Simulation summary

1. Na2LiInBrCl5 in P1, no. 1: PBEsol volume 25.8 Å³/atom